At the DFT-r2SCAN level, Cd₃AgCsS₄ (#160) shows a mean atomic volume of 26.4 A^3/atom.

According to RPBE against the same structure, SnAuTb (#186) (compare: structure) has a RPBE energy relative to the lower-energy structure reported for its trial of 40 meV/atom.

According to DFT-HSE06, OsLaRa₂O₆ (#225) has an E_form of -2.43 eV per atom.

At the DFT-r2SCAN level, CaLu3Au4 (Im-3m) shows a ρ_calc of 12.88 g/cm3, an energy above the lowest-energy combination of other phases of 26 meV/atom, an atomization energy per atom of 4.48 eV per atom and a density of states at the Fermi energy of 0.52 per eV per atom.

At the DFT-r2SCAN level, BeBaH₄ (#137) shows an E_form of -0.52 eV per atom.

At the DFT-HSE06 level, ScAgSe₂ (#19) shows a calculated energy band gap of 1.60 eV.

At the RPBE level, Zn₄Cs₃Sb₅O₁₈ (#150) (compare: mixture) shows a RPBE equilibrium volume of 19.23 A^3/atom and an E_form (GGA-RPBE) of -1.337 eV per atom.

At the DFT-r2SCAN level, VK₂RbO₄ (#37) shows an E_form of -2.31 eV per atom.

At the DFT-HSE06 level, InKTe₂ (#122) shows a calculated energy band gap of 2.04 eV.

At the DFT-PBE level, BaAg₂Se₂ (#164) shows a ρ_calc of 6.26 g/cm3, an energy above the lowest-energy combination of other phases of -5 meV/atom and an atomization energy per atom of 3.33 eV per atom.

According to r2SCAN+rVV10, LaKSe₂ (#166) has an energy required to release solid Se of 3.80 eV per atom and a first-step mass loss due to Se release of 11.8 %.

At the r2SCAN+rVV10 level, K₇Si₃C₃₂F₂₁ (#1) shows a bulk modulus B of 63 GPa.

At the r2SCAN+rVV10 level, Hf₂LaTlS₆ (#31) shows a bulk modulus B of 55 GPa.

According to DFT-PBEsol, Ba₃As₂ (barium arsenide) (#122) has a net magnetization of 0.00 Bohr magnetons per atom.

According to DFT-r2SCAN, PuLuBa₂O₆ (#12) has a mean atomic volume of 15.9 A^3/atom.

According to r2SCAN+U, monoclinic titanium monoxide (#12) (spin-paired calculation) has a ρ_calc of 4.91 g/cm3 and a density of states at the Fermi energy of 0.193 per eV per atom. Measurements on TiO (α, monoclinic, C2/m) find a density of 4.93 g/cm³ (theoretical density).

According to optB86b-vdW, NbBr₂Cl₃ (#194) has a mean atomic volume of 33.4 A^3/atom.

At the r2SCAN+U level, Fe₂O₉P₂ (#2) shows a calculated E_g^dir of 2.63 eV.

At the DFT-PBE level, FeK₂F₅ (#12) shows a ρ_calc of 2.98 g/cm3, an energy above the lowest-energy combination of other phases of -7 meV/atom and an atomization energy per atom of 4.13 eV per atom. Measurements on FeK2F5 (orthorhombic, Pn2_1a, Pna21) find a density of 3.16 g/cm³ (measured density).

According to r2SCAN+D4, HgPt(CN)2 (Immm) has an E_form of 0.47 eV per atom.

At the r2SCAN+rVV10 level, SrGeTeO₆ (#149) shows a modulus of rigidity (G) of 57 GPa and an elastic modulus (E) of 148 GPa.

According to DFT-r2SCAN, In₂NiYb (#63) has a calculated energy band gap of 0.00 eV.

According to r2SCAN+rVV10, Na₂K₂SiSe₄ (#37) has an E_form of -1.14 eV per atom.

At the r2SCAN+U level, Mn₃BaO₄ (#8) shows a ρ_calc of 5.30 g/cm3 and an energy above the lowest-energy combination of other phases of 93 meV/atom.